Simulation summary

Within r2SCAN, vacancy-mediated migration of vanadium in dimolybdenum carbide (Mo₂C) (Pbcn) (Mo-site substitution plus Mo vacancy, a < c < b cell convention) (remark: not checked against measurements; a structure wasn't relaxed in its final electronic state) is found to have a solute–vacancy binding enthalpy at 0 K (positive when the pair is bound) of -0.01 eV.
Within RPBE on r2SCAN geometries, vacancy-mediated migration of Re in tantalum hemicarbide (Ta₂C) (P-3m1) (substituting for Ta, as a complex with a vacant Ta site) (remark: not checked against measurements; a structure wasn't relaxed in its final electronic state) is found to have a solute–vacancy binding enthalpy at 0 K (positive when the pair is bound) of 0.22 eV.
Within r2SCAN, vacancy-mediated migration of Zn in cobalt disilicide (CoSi₂) (Fm-3m) (substituting for Si, as a complex with a vacant Si site) (remark: not checked against measurements; a structure wasn't relaxed in its final electronic state) is found to have a solute–vacancy binding enthalpy at 0 K (positive when the pair is bound) of 0.09 eV.
Within optB86b-vdW on r2SCAN geometries, Sc migration by the vacancy mechanism in TaC (Fm-3m) (on Ta's site, paired with a vacancy of Ta) (remark: not checked against measurements) is found to have a solute–vacancy binding enthalpy at 0 K (positive when the pair is bound) of -0.10 eV.
Vacancy-mediated migration of Sb in rhodium aluminide (RhAl) (Pm-3m) (starting from Sb_Rh + V_Rh, lowest-energy pair with Sb moved to the Al site) was studied in PBEsol on r2SCAN geometries (remark: not checked against measurements; may not be converged with the cell's size; the host rearranges differently round the pair and the lone vacancy), where its solute–vacancy binding enthalpy at 0 K (positive when the pair is bound) equals 0.29 eV.
Vacancy-mediated migration of W in rhodium silicide (RhSi) (Pnma) (substitutional on the Rh site, paired with a Rh vacancy, b < a < c setting) was studied in PBEsol on r2SCAN geometries (remark: not checked against measurements), where its solute–vacancy binding enthalpy at 0 K (positive when the pair is bound) equals 0.22 eV.
Vacancy-mediated migration of Nb in trinickel silicide (Ni₃Si) (Pm-3m) (substituting for Ni, as a complex with a vacant Ni site) was studied in PBEsol on r2SCAN geometries (remark: not checked against measurements), where its solute–vacancy binding enthalpy at 0 K (positive when the pair is bound) equals 0.39 eV.
Vacancy-mediated migration of Hf in divanadium nitride (V₂N) (P-31m) (substituting for V, as a complex with a vacant V site) was studied in RPBE on r2SCAN geometries (remark: not checked against measurements), where its solute–vacancy binding enthalpy at 0 K (positive when the pair is bound) equals 0.22 eV.
Vacancy-mediated migration of Nb in dititanium nitride (Ti₂N) (P4₂/mnm) (substituting for Ti, as a complex with a vacant Ti site) was studied in r2SCAN (remark: not checked against measurements), where its solute–vacancy binding enthalpy at 0 K (positive when the pair is bound) equals 0.18 eV.
Within optB86b-vdW on r2SCAN geometries, Re migration by the vacancy mechanism in Mo3Al (Pm-3n) (on Mo's site, paired with a vacancy of Mo) (remark: not checked against measurements) is found to have a solute–vacancy binding enthalpy at 0 K (positive when the pair is bound) of 0.15 eV.
Ag migration by the vacancy mechanism in HfC (Fm-3m) (on C's site, paired with a vacancy of C) was studied in PBEsol on r2SCAN geometries (remark: not checked against measurements), where its solute–vacancy binding enthalpy at 0 K (positive when the pair is bound) equals 0.17 eV.
Within r2SCAN, vacancy-mediated migration of In in ScAl (Pm-3m) (substituting for Al, as a complex with a vacant Al site) (remark: not checked against measurements) is found to have a solute–vacancy binding enthalpy at 0 K (positive when the pair is bound) of 0.05 eV.